Calculations on Ti6C5 (#12) with PET-OMat-S (machine-learned potential) yield an incompressibility of 202 GPa.